Simulation summary

Ti3MoSi3Ge (Pm), +1.5% biaxial strain in the (001) plane
functional: DFT (PBE)
density of states within about 0.2 eV of the Fermi energy: 0.659 states/eV per atom
E$_{strain}$: 5.037 meV atom⁻¹
average in-plane stress (tensile positive): 3.467 GPa

LaNi$_2$Ge$_2$ (I4/mmm), at 8 GPa
functional: revPBE
density of states within about 0.2 eV of the Fermi energy: 0.751 states/eV per atom

NaMoS3 (Pm-3m), at 3 GPa
functional: DFT-LDA
density of states within about 0.2 eV of the Fermi energy: 0.532 states/eV per atom

ZrNbC (P2/m), on the lattice of TaNbC
functional: SCAN
density of states within about 0.2 eV of the Fermi energy: 0.615 states/eV per atom

FePd (R-3m), -3% biaxial strain in the (10-10) plane
functional: r2SCAN meta-GGA
density of states within about 0.2 eV of the Fermi energy: 0.851 states/eV per atom
average v$_F$: 4.003 10⁵ m/s
electron spin polarization in an energy window around E$_F$: -70.02 %
highest spin magnetic moment among all atomic sites: 3.160 Bohr magnetons
experiment: unstrained FePd (CuAuI type, P4/mmm): ordered moment 2.85 μB (for Fe)

GaAl (R-3m)
functional: DFT (PBEsol)
density of states within about 0.2 eV of the Fermi energy: 0.410 states/eV per atom
average v$_F$: 14.07 10⁵ m/s

HfZr$_3$C$_4$ (Pm-3m)
functional: r2SCAN meta-GGA
density of states within about 0.2 eV of the Fermi energy: 0.106 states/eV per atom

MnFeAl$_2$ (P4/mmm), -1.5% uniaxial strain along [100], other dimensions held
functional: DFT (PBEsol)
density of states within about 0.2 eV of the Fermi energy: 0.802 states/eV per atom
average v$_F$: 2.673 10⁵ m/s
electron spin polarization in an energy window around E$_F$: -60.52 %
highest spin magnetic moment among all atomic sites: 2.065 Bohr magnetons
E$_{strain}$: 2.463 meV atom⁻¹
uniaxial tensile stress (negative in compression): -4.080 GPa